First-principles data

Task: estimate the PBEsol result for AlPO₄ [I-4] ((001)-plane biaxial strain: -0.75%).
Answer: direction-averaged hole mass mh (harmonic mean) 4.629 m₀, E_strained − E_unstrained 0.215 meV atom⁻¹ and average of the two in-plane principal stresses (tension taken as positive) -0.243 GPa

Task: estimate the PBE result for La₄Y₂O₉ [R3] ((0001)-plane biaxial strain: -1%).
Answer: direction-averaged hole mass mh (harmonic mean) 2.297 m₀

Q: What does mBJ give for ordered Si₀.₅Ge₀.₅O₂ [P2₁/c] ((001)-plane biaxial strain: +0.75%)?
A: The direction-averaged hole mass mh (harmonic mean) is 1.536 m₀.

Q: What does PBE give for ordered Rb₀.₅Na₁.₅O [P-3m1] (using the RbAg₃O₂ cell parameters) (remark: doubtful: the gap is so narrow that the bands may be inverted)?
A: The direction-averaged hole mass mh (harmonic mean) is 0.762 m₀.

Q: What does PBEsol give for CsGe₃P₃ [Pmc2₁]?
A: The direction-averaged hole mass mh (harmonic mean) is 1.043 m₀.

Q: What does GFN1-xTB (tight binding) give for β-Si₃N₄ [P6₃/m] (+2% (10-10) biaxial strain, out-of-plane dimension fixed)?
A: The direction-averaged hole mass mh (harmonic mean) is 1.704 m₀, the E_strained − E_unstrained is 12.54 meV atom⁻¹ and the average of the two in-plane principal stresses (tension taken as positive) is 8.506 GPa.

Task: estimate the PW91 result for R-Nb₂O₅ [C2/m] (-1% strain applied along the [100] axis).
Answer: direction-averaged hole mass mh (harmonic mean) 2.054 m₀, E_strained − E_unstrained 0.830 meV atom⁻¹ and stress along the uniaxial loading direction (positive for tension) -1.704 GPa

Q: What does vdW-DF2 give for CdZn3S2Se2 [P3m1]?
A: The direction-averaged hole mass mh (harmonic mean) is 0.250 m₀.

Q: What does PBEsol give for 3R delafossite CuYO₂ (applied [0001]–[1-100] shear of +4.5%) (remark: doubtful)?
A: The direction-averaged hole mass mh (harmonic mean) is 1.616 m₀.

Q: What does LDA give for Cs₄SnGeCl₁₂ [R-3m] (remark: doubtful)?
A: The direction-averaged hole mass mh (harmonic mean) is 2.064 m₀.

Q: What does PBE give for SnPbTi₂O₆ [P4mm]?
A: The direction-averaged hole mass mh (harmonic mean) is 0.582 m₀, the GH is 35.91 GPa, the VRH Young's modulus is 90.27 GPa, the C11 is 209.0 GPa and the C12 is 33.98 GPa.

Q: What does LDA give for HfSnO₄ [Cmmm] ((100)-plane biaxial strain: +0.8%)?
A: The direction-averaged hole mass mh (harmonic mean) is 1.644 m₀, the E_strained − E_unstrained is 2.496 meV atom⁻¹ and the average of the two in-plane principal stresses (tension taken as positive) is 4.316 GPa.

Task: estimate the LDA result for 24R-SiC [R3m].
Answer: direction-averaged hole mass mh (harmonic mean) 0.642 m₀
In the lab, SiC (α, P63mc) shows a hole mass of 1 m_e (weighted average).

Q: What does r2SCAN give for Li₂SbNbO₆ [P4/m] (remark: doubtful)?
A: The direction-averaged hole mass mh (harmonic mean) is 1.541 m₀.

Task: estimate the LDA+U result for TeCrO₆ [Pm].
Answer: direction-averaged hole mass mh (harmonic mean) 5.165 m₀

Q: What does PBEsol give for SrTiO₃ [R3m] (using the BaTiO₃ cell parameters)?
A: The direction-averaged hole mass mh (harmonic mean) is 1.322 m₀.

Task: estimate the PBE+D3(BJ) result for ordered ZnS₀.₅Te₀.₅ [P3m1] ((11-20)-plane biaxial strain: -1.5%) (remark: doubtful: the gap is so narrow that the bands may be inverted).
Answer: direction-averaged hole mass mh (harmonic mean) 0.256 m₀

Task: estimate the LDA result for KGeI3 [R3m] (remark: doubtful: the gap is so narrow that the bands may be inverted).
Answer: direction-averaged hole mass mh (harmonic mean) 0.035 m₀

Task: estimate the revTPSS result for ordered AlAs₀.₅Sb₀.₅ [R3m].
Answer: direction-averaged hole mass mh (harmonic mean) 0.224 m₀

Q: What does PBE give for Ga5P3As2 [I-4m2]?
A: The direction-averaged hole mass mh (harmonic mean) is 0.147 m₀.

Q: What does PBEsol give for In₂GaAlO₆ [R3] ((0001)-plane biaxial strain: -3%) (remark: doubtful)?
A: The direction-averaged hole mass mh (harmonic mean) is 2.212 m₀ and the E_strained − E_unstrained is 27.42 meV atom⁻¹.

Q: What does rev-vdW-DF2 give for a sheet of Hf2ZrS6 (+1% biaxial strain in its plane)?
A: The direction-averaged hole mass mh (harmonic mean) is 0.260 m₀.

Task: estimate the PBEsol result for Sn₃GeSi₂N₈ [Pm] ((001)-plane biaxial strain: +1.5%) (remark: doubtful).
Answer: direction-averaged hole mass mh (harmonic mean) 1.805 m₀

Q: What does AM05 give for ordered Si₀.₅Ge₀.₅ [R3m]?
A: The direction-averaged hole mass mh (harmonic mean) is 0.178 m₀.